Simulation summary

Within r2SCAN+rVV10, the band of the Si-O stretch of OH bonded to Si (mixed with the bend of OH bonded to Si; motion of the slab's own bonds; 5 modes per cell) at the reacting site before the step O-SiMe3* + Sn(NMe2)4 → O-Sn(NMe2)3* + SiMe3(NMe2) (earlier: SiMe3(NMe2) binds at O-H and loses NMe2 as HNMe2) on α-cristobalite SiO₂(101) with a single-silanol density of 4.9 nm⁻² (1.6 nm² per periodic cell) (remark: such values missed their lab check in r2SCAN+rVV10) is found to have a harmonic wavenumber of the band's lowest mode of 892 cm-1, a harmonic wavenumber of the band's highest mode of 983 cm-1, a harmonic wavenumber (as seen by a field normal to the surface) of 917 cm-1 and a harmonic wavenumber (as seen by a field parallel to the surface) of 931 cm-1.